Simulation summary

r2SCAN-D4//ωB97X-D3(BJ) run on the gas-phase protolysis WH(O)Cl3 + H2 → WH2(O)Cl2 + HCl (remark: the same calculation in ωB97M-V missed its lab check on transition metals' reaction enthalpies) finished: ΔH_rxn at 298 K = 75.5 kJ/mol
ωB97M-V//ωB97X-D3(BJ) run on the gas-phase protolysis SiH(CH3)3 + CH3SH → Si(CH3)3(SCH3) + H2 finished: ΔH_rxn at 298 K = -52.9 kJ/mol, reaction Gibbs energy Δ_rG at 100 °C and 1 bar = -39.1 kJ/mol, reaction Gibbs energy Δ_rG at 200 °C and 1 bar = -35.4 kJ/mol, reaction Gibbs energy Δ_rG at 300 °C and 1 bar = -31.9 kJ/mol, reaction Gibbs energy Δ_rG at 400 °C and 1 bar = -28.7 kJ/mol
PW6B95-D3(BJ)//ωB97X-D3(BJ) run on gas-phase proton-transfer reaction Ta(CH3)2Cl3 + HCl → Ta(CH3)Cl4 + CH4 (remark: the same calculation in ωB97M-V missed its lab check on transition metals' reaction enthalpies) finished: ΔH_rxn at 298 K = -146.3 kJ/mol
PBE0-D3(BJ)//ωB97X-D3(BJ) run on exchange reaction In(C2H5)2F(g) + Zn(C2H5)2(g) → In(C2H5)3(g) + Zn(C2H5)F(g) (remark: not checked against measurements) finished: ΔH_rxn at 298 K = 7.8 kJ/mol
r2SCAN-D4//ωB97X-D3(BJ) run on reaction MoI4(g) + SiHCl3(g) → Mo(SiCl3)I3(g) + HI(g) (remark: not checked against measurements) finished: ΔH_rxn at 298 K = 96.0 kJ/mol
r2SCAN-D4//PBE0-D3(BJ) run on gas-phase reaction CH3CH2N(CH3)CH3 → N(CH3)2 + C2H5 finished: enthalpy of reaction at 298 K = 283.8 kJ/mol
ωB97M-V//ωB97X-D3(BJ) run on the gas-phase abstraction Ru(cymene)(chd) + CH3 → Ru(cyclo[C(C(CH3)2)CHCHC(CH3)CHCH])(chd) + CH4, chd: 1,3-cyclohexadiene, cymene: p-cymene (remark: this method missed its lab check on transition metals' reaction enthalpies) finished: ΔH_rxn at 298 K = -68.3 kJ/mol, reaction Gibbs energy Δ_rG at 100 °C and 1 bar = -69.5 kJ/mol, reaction Gibbs energy Δ_rG at 200 °C and 1 bar = -69.4 kJ/mol, reaction Gibbs energy Δ_rG at 300 °C and 1 bar = -69.2 kJ/mol, reaction Gibbs energy Δ_rG at 400 °C and 1 bar = -68.8 kJ/mol
ωB97M-V//ωB97X-D3(BJ) run on gas-phase ligand exchange Ti(N(CH3)2)3Cp + Al(CH3)3 → Ti(N(CH3)2)2(CH3)Cp + Al(N(CH3)2)(CH3)2 (remark: not checked against measurements) finished: ΔH_rxn at 298 K = -8.9 kJ/mol, reaction Gibbs energy Δ_rG at 100 °C and 1 bar = -7.5 kJ/mol, reaction Gibbs energy Δ_rG at 200 °C and 1 bar = -7.9 kJ/mol, reaction Gibbs energy Δ_rG at 300 °C and 1 bar = -8.4 kJ/mol, reaction Gibbs energy Δ_rG at 400 °C and 1 bar = -9.0 kJ/mol
r2SCAN-D4//ωB97X-D3(BJ) run on the gas-phase oxidative addition NiCl2 + SiH2Cl2 → Ni(SiH2Cl)Cl3 (remark: the same calculation in ωB97M-V missed its lab check on transition metals' reaction enthalpies; a species has a lower, rearranged form; an atom bridges the metal and another atom in the product; a species is a high-lying quintet, not what would really form) finished: ΔH_rxn at 298 K = 232.9 kJ/mol
CCSD(T)//ωB97X-D3(BJ) run on the gas-phase ligand exchange SiHI2CH3 + Al(CH3)3 → SiI2(CH3)2 + AlH(CH3)2 (remark: not checked against measurements) finished: ΔH_rxn at 298 K = -13.0 kJ/mol
PW6B95-D3(BJ)//ωB97X-D3(BJ) run on gas-phase proton-transfer reaction AlF3 + PH3 → Al(PH2)F2 + HF finished: ΔH_rxn at 298 K = 119.8 kJ/mol
PW6B95-D3(BJ)//ωB97X-D3(BJ) run on gas-phase reaction MoO2(acac)2 + Si(NH2)3 → MoO(acac)2 + Si(O)(NH2)3, second reactant: a molecular model of a K centre, which is a threefold Si with an unpaired electron; surface modeled: silicon nitride; acac: acetylacetonate (remark: not checked against measurements; the pair has a much lower bound form, so the molecule may stay on the site instead) finished: ΔH_rxn at 298 K = 7.6 kJ/mol
r2SCAN-D4//ωB97X-D3(BJ) run on gas-phase proton-transfer reaction RuH2Cl2 + H2 → RuH3Cl + HCl (remark: the same calculation in ωB97M-V missed its lab check on transition metals' reaction enthalpies; a species has a lower, rearranged form; a species is a high-lying singlet, not what would really form) finished: ΔH_rxn at 298 K = 137.8 kJ/mol
CCSD(T)//ωB97X-D3(BJ) run on ScBr3 + GeH3 → ScBr2 + GeH3Br (abstraction, gas phase) (remark: the same calculation in ωB97M-V missed its lab check on transition metals' reaction enthalpies) finished: ΔH_rxn at 298 K = 95.3 kJ/mol
ωB97M-V//ωB97X-D3(BJ) run on exchange reaction AlF3(g) + GeH4(g) → AlHF2(g) + GeH3F(g) (remark: not checked against measurements) finished: ΔH_rxn at 298 K = 108.7 kJ/mol, reaction Gibbs energy Δ_rG at 100 °C and 1 bar = 100.5 kJ/mol, reaction Gibbs energy Δ_rG at 200 °C and 1 bar = 98.3 kJ/mol, reaction Gibbs energy Δ_rG at 300 °C and 1 bar = 96.1 kJ/mol, reaction Gibbs energy Δ_rG at 400 °C and 1 bar = 93.8 kJ/mol
ωB97M-V//ωB97X-D3(BJ) run on gas-phase proton-transfer reaction Ga(CH3)2F + HF → Ga(CH3)F2 + CH4 finished: ΔH_rxn at 298 K = -99.0 kJ/mol, reaction Gibbs energy Δ_rG at 100 °C and 1 bar = -95.0 kJ/mol, reaction Gibbs energy Δ_rG at 200 °C and 1 bar = -94.0 kJ/mol, reaction Gibbs energy Δ_rG at 300 °C and 1 bar = -92.9 kJ/mol, reaction Gibbs energy Δ_rG at 400 °C and 1 bar = -91.6 kJ/mol
r2SCAN-D4//ωB97X-D3(BJ) run on homogeneous gas reaction in which Ru(CO)4 oxidatively adds HF to afford RuHF(CO)4 (remark: the same calculation in ωB97M-V missed its lab check on transition metals' reaction enthalpies) finished: ΔH_rxn at 298 K = -66.8 kJ/mol
r2SCAN-D4//ωB97X-D3(BJ) (ωB97X-V for some structures) run on gas-phase reaction Ru(C2H5)Cp(CO)2 + Si(OH)3(Si(OH)3) → Ru(Si(OH)3)(C2H5)(CO)2 + Si(OH)3(cyclo[CHCHCHCHCH]), second reactant: a molecular model of an oxygen vacancy, which is an Si-Si bond; surface modeled: silica (remark: not checked against measurements) finished: ΔH_rxn at 298 K = 66.2 kJ/mol
ωB97M-V//ωB97X-D3(BJ) run on gas-phase abstraction Co(Me-amd)2 + H → Co(CH3NC(CH3)NCH2)(Me-amd) + H2, Me-amd: N,N'-dimethylacetamidinate (remark: this method missed its lab check on transition metals' reaction enthalpies; spin-contaminated) finished: ΔH_rxn at 298 K = -77.9 kJ/mol, reaction Gibbs energy Δ_rG at 100 °C and 1 bar = -83.8 kJ/mol, reaction Gibbs energy Δ_rG at 200 °C and 1 bar = -85.5 kJ/mol, reaction Gibbs energy Δ_rG at 300 °C and 1 bar = -87.1 kJ/mol, reaction Gibbs energy Δ_rG at 400 °C and 1 bar = -88.8 kJ/mol
ωB97M-V//ωB97X-D3(BJ) run on gas-phase proton-transfer reaction W(CH3)5(OH) + H2O → W(CH3)4(OH)2 + CH4 (remark: this method missed its lab check on transition metals' reaction enthalpies) finished: ΔH_rxn at 298 K = -125.6 kJ/mol, reaction Gibbs energy Δ_rG at 100 °C and 1 bar = -120.0 kJ/mol, reaction Gibbs energy Δ_rG at 200 °C and 1 bar = -118.4 kJ/mol, reaction Gibbs energy Δ_rG at 300 °C and 1 bar = -116.7 kJ/mol, reaction Gibbs energy Δ_rG at 400 °C and 1 bar = -115.0 kJ/mol
PW6B95-D3(BJ)//ωB97X-D3(BJ) run on gas-phase proton-transfer reaction CuI + H2O2 → Cu(OOH) + HI (remark: the same calculation in ωB97M-V missed its lab check on transition metals' reaction enthalpies) finished: ΔH_rxn at 298 K = 160.3 kJ/mol
r2SCAN-D4//ωB97X-D3(BJ) run on protonolysis reaction WCl5 + CH3C(O)OH → W(CH3C(O)O)Cl4 + HCl in the gas phase (remark: the same calculation in ωB97M-V missed its lab check on transition metals' reaction enthalpies; strong spin-orbit coupling is left out) finished: ΔH_rxn at 298 K = -42.9 kJ/mol
r2SCAN-D4//ωB97X-D3(BJ) run on exchange reaction WH(O)Cl3(g) + BH3(g) → WH2(O)Cl2(g) + BH2Cl(g) (remark: not checked against measurements) finished: ΔH_rxn at 298 K = -19.5 kJ/mol
PW6B95-D3(BJ)//ωB97X-D3(BJ) run on the gas-phase protolysis RhF6 + CH3CH(CH3)OH → Rh(CH3CH(CH3)O)F5 + HF (remark: the same calculation in ωB97M-V missed its lab check on transition metals' reaction enthalpies; spin-contaminated; a ground state's spin is unsure; a species has a lower, rearranged form) finished: ΔH_rxn at 298 K = -136.0 kJ/mol